Calculated properties

We ran r2SCAN+rVV10 on Sb(OEt)3 adsorbed on α-cristobalite SiO2(101) with 4.9 single silanols per nm² (adsorbed without dissociation, 0.61/nm²) and found that its surface deformation energy is 0.27 eV, its deformation energy of the adsorbate is 0.18 eV, its interaction term of the adsorption energy, with adsorbate and surface in their deformed geometries is -1.74 eV and its non-local dispersion part of the adsorption energy is -0.50 eV. We ran r2SCAN+rVV10 on H2S on Si(100)-(2×1) bearing a NH2–H pair on every dimer in the same-side (non-alternating) arrangement along the row (adsorbed without dissociation, 0.85/nm²) and found that its surface deformation energy is 0.04 eV, its deformation energy of the adsorbate is 0.01 eV, its interaction term of the adsorption energy, with adsorbate and surface in their deformed geometries is -0.39 eV, its non-local dispersion part of the adsorption energy is -0.11 eV, its ΔE_ZPE on adsorption is 0.05 eV and its maximum adsorbate vibrational wavenumber (harmonic approximation) is 2692 cm-1. We ran r2SCAN+rVV10 on WCl5 adsorbed on bare TiN(100) (coverage 0.86 per nm², intact) and found that its surface deformation energy is 1.24 eV, its deformation energy of the adsorbate is 2.31 eV, its interaction term of the adsorption energy, with adsorbate and surface in their deformed geometries is -9.37 eV, its non-local dispersion part of the adsorption energy is -0.78 eV, its ΔE_ZPE on adsorption is 0.04 eV and its maximum adsorbate vibrational wavenumber (harmonic approximation) is 349 cm-1. We ran r2SCAN+rVV10 on Ti(NMe2)4 adsorbed on bare NiSi(010), in the setting Pnma, whose b is the shortest axis (adsorbed without dissociation, 0.44/nm²) (remark: the thin slab distorts; the surface is metastable, as it has a lower form) and found that its surface deformation energy is 0.48 eV, its deformation energy of the adsorbate is 2.41 eV, its interaction term of the adsorption energy, with adsorbate and surface in their deformed geometries is -5.83 eV and its non-local dispersion part of the adsorption energy is -1.12 eV. We ran r2SCAN+rVV10 on atomic S adsorbed on fluorinated monoclinic HfO2(-111), with 18.3 F per nm² (coverage of 0.76 nm⁻²) (remark: the surface is metastable, as it has a lower form; a bond of the surface opens) and found that its surface deformation energy is 2.66 eV, its interaction term of the adsorption energy, with adsorbate and surface in their deformed geometries is -3.76 eV, its non-local dispersion part of the adsorption energy is 0.04 eV, its ΔE_ZPE on adsorption is 0.05 eV and its maximum adsorbate vibrational wavenumber (harmonic approximation) is 769 cm-1. We ran r2SCAN+rVV10 on AlMe2Cl adsorbed on bare NiO(100) (coverage 0.73 per nm², intact) (remark: no Hubbard U) and found that its surface deformation energy is 0.39 eV, its deformation energy of the adsorbate is 0.77 eV, its interaction term of the adsorption energy, with adsorbate and surface in their deformed geometries is -3.75 eV and its non-local dispersion part of the adsorption energy is -0.49 eV. We ran r2SCAN+rVV10 on GaEt3 adsorbed on hydroxylated bixbyite In2O3(111), with 3.4 bridging OH per nm² (coverage 0.56 per nm², intact) (remark: at best metastable, as a reacted form is lower in r2SCAN+rVV10) and found that its surface deformation energy is 0.17 eV, its deformation energy of the adsorbate is 0.50 eV, its interaction term of the adsorption energy, with adsorbate and surface in their deformed geometries is -2.33 eV and its non-local dispersion part of the adsorption energy is -0.62 eV. When HCl adsorbed on hydroxylated hexagonal La2O3(0001), with 10.0 OH per nm² (coverage 0.83 per nm², intact) is calculated with r2SCAN+rVV10 (remark: one of several forms of this termination; the surface is metastable, as it has a lower form; at best metastable, as a reacted form is lower in r2SCAN+rVV10), the surface deformation energy is 0.01 eV, the deformation energy of the adsorbate is 0.00 eV, the interaction term of the adsorption energy, with adsorbate and surface in their deformed geometries is -0.20 eV, the non-local dispersion part of the adsorption energy is -0.10 eV, the ΔE_ZPE on adsorption is 0.04 eV and the maximum adsorbate vibrational wavenumber (harmonic approximation) is 2921 cm-1. We ran r2SCAN+rVV10 on Si(OEt)4 adsorbed on bare C54-TiSi2(001) (adsorbed without dissociation, 0.64/nm²) (remark: the thin slab distorts; the surface is metastable, as it has a lower form) and found that its surface deformation energy is 0.41 eV, its deformation energy of the adsorbate is 4.50 eV, its interaction term of the adsorption energy, with adsorbate and surface in their deformed geometries is -6.85 eV and its non-local dispersion part of the adsorption energy is -0.86 eV. When AlMe3 adsorbed on β-Si3N4(10-10) with 4.5 NH2 and 4.5 NH per nm² (adsorbed without dissociation, 0.76/nm²) is calculated with r2SCAN+rVV10, the surface deformation energy is 0.39 eV, the deformation energy of the adsorbate is 0.54 eV, the interaction term of the adsorption energy, with adsorbate and surface in their deformed geometries is -2.54 eV and the non-local dispersion part of the adsorption energy is -0.35 eV. We ran r2SCAN+rVV10 on iPrOH adsorbed on bare NiAl(110) (adsorbed without dissociation, 1.08/nm²) and found that its surface deformation energy is 0.07 eV, its deformation energy of the adsorbate is 0.11 eV, its interaction term of the adsorption energy, with adsorbate and surface in their deformed geometries is -1.12 eV and its non-local dispersion part of the adsorption energy is -0.29 eV. We ran r2SCAN+rVV10 on TaCl5 adsorbed on bare cubic TaN(100), distorted (coverage 0.65 per nm², intact) (remark: the thin slab distorts; the surface is metastable, as it has a lower form) and found that its surface deformation energy is 1.55 eV, its deformation energy of the adsorbate is 2.82 eV, its interaction term of the adsorption energy, with adsorbate and surface in their deformed geometries is -10.14 eV, its non-local dispersion part of the adsorption energy is -0.86 eV, its ΔE_ZPE on adsorption is 0.04 eV and its maximum adsorbate vibrational wavenumber (harmonic approximation) is 328 cm-1. We ran r2SCAN+rVV10 on SiMe2Cl2 adsorbed on bare W(110) (adsorbed without dissociation, 0.88/nm²) (remark: at best metastable, as a reacted form is lower in r2SCAN+rVV10) and found that its surface deformation energy is 0.08 eV, its deformation energy of the adsorbate is 0.03 eV, its interaction term of the adsorption energy, with adsorbate and surface in their deformed geometries is -0.95 eV and its non-local dispersion part of the adsorption energy is -0.51 eV. We ran r2SCAN+rVV10 on Cl2 on Ge(100)-(2×1) with each dimer atom capped by a single Cl (adsorbed without dissociation, 0.78/nm²) (remark: at best metastable, as a reacted form is lower in r2SCAN+rVV10) and found that its surface deformation energy is 0.01 eV, its deformation energy of the adsorbate is 0.00 eV, its interaction term of the adsorption energy, with adsorbate and surface in their deformed geometries is -0.20 eV, its non-local dispersion part of the adsorption energy is -0.12 eV, its ΔE_ZPE on adsorption is 0.01 eV and its maximum adsorbate vibrational wavenumber (harmonic approximation) is 532 cm-1. When NH3 on fluorinated monoclinic ZrO2(001) with F_br at 7.5 nm⁻² (adsorbed without dissociation, 0.93/nm²) is calculated with r2SCAN+rVV10, the surface deformation energy is 0.21 eV, the deformation energy of the adsorbate is 0.01 eV, the interaction term of the adsorption energy, with adsorbate and surface in their deformed geometries is -1.69 eV, the non-local dispersion part of the adsorption energy is -0.15 eV, the ΔE_ZPE on adsorption is 0.13 eV and the maximum adsorbate vibrational wavenumber (harmonic approximation) is 3568 cm-1. We ran r2SCAN+rVV10 on SiH2Cl2/CoSi2(111), clean surface, Si-Co-Si trilayer termination (adsorbed without dissociation, 0.91/nm²) (remark: at best metastable, as a reacted form is lower in r2SCAN+rVV10) and found that its surface deformation energy is 0.00 eV, its deformation energy of the adsorbate is 0.00 eV, its interaction term of the adsorption energy, with adsorbate and surface in their deformed geometries is -0.36 eV, its non-local dispersion part of the adsorption energy is -0.25 eV, its ΔE_ZPE on adsorption is 0.01 eV and its maximum adsorbate vibrational wavenumber (harmonic approximation) is 2273 cm-1.